Computed values

According to r2SCAN, a defect of charge +2 consisting of holes self-trapped as a peroxide in amorphous InGaZnO₄ obtained by cooling at 3 kelvin per picosecond (charge +2, as a peroxide ion, with O bonded to Ga at 2.00 Å, Zn at 2.18 Å, and O bonded to In at 2.14 Å, In at 2.32 Å) (remark: a learned potential made the glass) has a bond distance R_O–O of 1.503 angstrom, a highest defect-mode frequency in the harmonic, fixed-host approximation of 818 cm⁻¹ and an average Bader charge of those O atoms of -0.70 e.
According to r2SCAN, self-trapped holes (a peroxide at charge +2) in amorphous In-Ga-Zn oxide (In:Ga:Zn = 1:3:6) (charge +2, as a peroxide ion, with O bonded to Zn at 1.92 Å, Zn at 2.04 Å, and O bonded to Zn at 2.04 Å, Zn at 2.06 Å, Zn at 2.37 Å) (remark: a learned potential made the glass; the holes would rather be in the valence band) has a bond distance R_O–O of 1.514 angstrom, a highest defect-mode frequency in the harmonic, fixed-host approximation of 814 cm⁻¹ and an average Bader charge of those O atoms of -0.71 e.
At the r2SCAN level, O_i defect in amorphous Ga-Zn oxide, cation ratio Ga:Zn = 5:1 (charge 0, as a peroxide ion, with O bonded to Ga at 1.88 Å, Zn at 2.33 Å, and O bonded to Ga at 1.96 Å, Zn at 2.05 Å) (remark: a learned potential made the glass) shows a bond distance R_O–O of 1.486 angstrom, a highest defect-mode frequency in the harmonic, fixed-host approximation of 893 cm⁻¹ and an average Bader charge of those O atoms of -0.72 e.
According to r2SCAN, interstitial O in amorphous In-Ga oxide (In:Ga = 2:1) (charge 0, as a peroxide ion, with O bonded to In at 2.26 Å, In at 2.35 Å, and O bonded to Ga at 1.93 Å, In at 2.21 Å, In at 2.40 Å) (remark: a learned potential made the glass) has a bond distance R_O–O of 1.488 angstrom, a highest defect-mode frequency in the harmonic, fixed-host approximation of 837 cm⁻¹ and an average Bader charge of those O atoms of -0.73 e.
According to r2SCAN, amorphous In-Zn-O (In:Zn = 1:3) containing one interstitial O₂ molecule (charge -1, as a superoxide ion, with O bonded to In at 2.35 Å, and O bonded to Zn at 2.04 Å, Zn at 2.49 Å) (remark: a learned potential made the glass) has a bond distance R_O–O of 1.327 angstrom, a highest defect-mode frequency in the harmonic, fixed-host approximation of 1142 cm⁻¹ and an average Bader charge of those O atoms of -0.41 e.
At the r2SCAN level, O interstitial in amorphous In-Ga-Zn-O (In:Ga:Zn = 2:1:1) (charge 0, as a peroxide ion, with O bonded to Zn at 2.09 Å, Zn at 2.13 Å, In at 2.36 Å, and O bonded to Ga at 1.95 Å, Zn at 2.08 Å, In at 2.36 Å) (remark: a learned potential made the glass) shows a bond distance R_O–O of 1.509 angstrom, a highest defect-mode frequency in the harmonic, fixed-host approximation of 852 cm⁻¹ and an average Bader charge of those O atoms of -0.72 e.
According to r2SCAN, O_i defect in amorphous In-Zn oxide, cation ratio In:Zn = 1:2 (charge 0, as a peroxide ion, with O bonded to In at 2.23 Å, In at 2.32 Å, and O bonded to In at 2.19 Å, In at 2.29 Å, In at 2.41 Å) (remark: a learned potential made the glass) has a bond distance R_O–O of 1.527 angstrom, a highest defect-mode frequency in the harmonic, fixed-host approximation of 814 cm⁻¹ and an average Bader charge of those O atoms of -0.73 e.
At the r2SCAN level, interstitial O in amorphous In-Ga-Zn oxide (In:Ga:Zn = 5:1:3) (charge 0, as a peroxide ion, with O bonded to Zn at 1.97 Å, In at 2.35 Å, and O bonded to In at 2.11 Å, In at 2.16 Å) (remark: a learned potential made the glass) shows a bond distance R_O–O of 1.476 angstrom, a highest defect-mode frequency in the harmonic, fixed-host approximation of 884 cm⁻¹ and an average Bader charge of those O atoms of -0.71 e.
At the r2SCAN level, amorphous Ga-Zn-O (Ga:Zn = 1:5) containing one interstitial O₂ molecule (charge -2, as a peroxide ion, with O bonded to Zn at 2.09 Å, Zn at 2.10 Å, and O bonded to Zn at 1.97 Å, Zn at 2.01 Å, Zn at 2.08 Å) (remark: a learned potential made the glass) shows a bond distance R_O–O of 1.482 angstrom, a highest defect-mode frequency in the harmonic, fixed-host approximation of 862 cm⁻¹ and an average Bader charge of those O atoms of -0.72 e.
At the r2SCAN level, a defect of charge +2 consisting of holes self-trapped as a peroxide in an amorphous oxide of indium, gallium and zinc in the atomic ratio 1:1:4 (charge +2, as a peroxide ion, with O bonded to Zn at 1.98 Å, Zn at 2.06 Å, Zn at 2.13 Å, and O bonded to Zn at 2.00 Å) (remark: a learned potential made the glass; the holes would rather be in the valence band) shows a bond distance R_O–O of 1.518 angstrom, a highest defect-mode frequency in the harmonic, fixed-host approximation of 794 cm⁻¹ and an average Bader charge of those O atoms of -0.72 e.
According to r2SCAN, an interstitial O₂ molecule in a-InGaZnO of composition In:Ga:Zn = 10:1:1 (charge 0, as a triplet O2 molecule, with O bonded to no metal, and O bonded to In at 2.43 Å) (remark: a learned potential made the glass) has a bond distance R_O–O of 1.233 angstrom, a highest defect-mode frequency in the harmonic, fixed-host approximation of 1374 cm⁻¹ and an average Bader charge of those O atoms of -0.14 e.
At the r2SCAN level, a peroxo defect of charge +2 arising from hole self-trapping in noncrystalline In-Ga oxide (In:Ga molar ratio 1:2) (charge +2, as a peroxide ion, with O bonded to Ga at 1.95 Å, Ga at 2.02 Å, and O bonded to Ga at 1.89 Å, Ga at 1.94 Å) (remark: a learned potential made the glass) shows a bond distance R_O–O of 1.459 angstrom, a highest defect-mode frequency in the harmonic, fixed-host approximation of 908 cm⁻¹ and an average Bader charge of those O atoms of -0.71 e.
According to r2SCAN, an interstitial O₂ molecule in a-InGaZnO of composition In:Ga:Zn = 1:1:2 (charge -1, as a superoxide ion, with O bonded to no metal, and O bonded to Zn at 2.06 Å, Ga at 2.23 Å) (remark: a learned potential made the glass) has a bond distance R_O–O of 1.330 angstrom, a highest defect-mode frequency in the harmonic, fixed-host approximation of 1147 cm⁻¹ and an average Bader charge of those O atoms of -0.41 e.
According to r2SCAN, a defect of charge +2 consisting of holes self-trapped as a peroxide in an amorphous oxide of indium, gallium and zinc in the atomic ratio 2:1:3 (charge +2, as a peroxide ion, with O bonded to Zn at 2.16 Å, In at 2.22 Å, and O bonded to Ga at 1.90 Å, Zn at 2.18 Å, Zn at 2.22 Å) (remark: a learned potential made the glass; the holes would rather be in the valence band) has a bond distance R_O–O of 1.502 angstrom, a highest defect-mode frequency in the harmonic, fixed-host approximation of 834 cm⁻¹ and an average Bader charge of those O atoms of -0.72 e.
According to r2SCAN, an interstitial O₂ molecule in a-InGaZnO of composition In:Ga:Zn = 5:1:6 (charge -2, as a peroxide ion, with O bonded to Zn at 2.01 Å, In at 2.16 Å, Zn at 2.38 Å, and O bonded to Zn at 1.94 Å, Zn at 1.99 Å) (remark: a learned potential made the glass) has a bond distance R_O–O of 1.478 angstrom, a highest defect-mode frequency in the harmonic, fixed-host approximation of 882 cm⁻¹ and an average Bader charge of those O atoms of -0.71 e.
According to r2SCAN, self-trapped holes (a peroxide at charge +2) in amorphous In-Ga-Zn oxide (In:Ga:Zn = 3:1:1) (charge +2, as a peroxide ion, with O bonded to Ga at 2.19 Å, In at 2.20 Å, Ga at 2.24 Å, and O bonded to Zn at 2.01 Å, Ga at 2.07 Å, In at 2.29 Å) (remark: a learned potential made the glass; the holes would rather be in the valence band) has a bond distance R_O–O of 1.502 angstrom, a highest defect-mode frequency in the harmonic, fixed-host approximation of 849 cm⁻¹ and an average Bader charge of those O atoms of -0.72 e.
According to r2SCAN, a hole-induced peroxide defect in amorphous Ga₂O₃ (self-trapped holes, net charge +2) (charge +2, as a peroxide ion, with O bonded to Ga at 1.96 Å, Ga at 2.07 Å, and O bonded to Ga at 1.91 Å, Ga at 2.02 Å) (remark: a learned potential made the glass) has a bond distance R_O–O of 1.529 angstrom, a highest defect-mode frequency in the harmonic, fixed-host approximation of 815 cm⁻¹ and an average Bader charge of those O atoms of -0.71 e.
According to r2SCAN, a defect of charge +2 consisting of holes self-trapped as a peroxide in an amorphous oxide of indium, gallium and zinc in the atomic ratio 2:3:1 (charge +2, as a peroxide ion, with O bonded to Ga at 1.92 Å, Ga at 2.06 Å, In at 2.18 Å, and O bonded to Ga at 1.90 Å, In at 2.42 Å) (remark: a learned potential made the glass; the holes would rather be in the valence band) has a bond distance R_O–O of 1.525 angstrom, a highest defect-mode frequency in the harmonic, fixed-host approximation of 825 cm⁻¹ and an average Bader charge of those O atoms of -0.72 e.